First-principles data

With r2SCAN+rVV10, we obtain for monoclinic Cs3SnCl6 (space group P21/c) a principal component of the electric field gradient at the tin site of 1.20 ×10²¹ V/m² and an EFG asymmetry (Sn) of 0.15.
Calculations on V2O3F3 (space group P1) with r2SCAN+U shifted to the HSE06 gap yield a long-wavelength limit of the optical refractive index n∞ of 2.08, a high-frequency dielectric constant of 4.32, a refractive index n (λ = 589 nm) of 2.22, a birefringence Δn at long wavelengths of 0.236, a Δn(589 nm) of 0.302 and an optical absorption edge at 1 μm⁻¹ (direct transitions only) of 2.56 eV.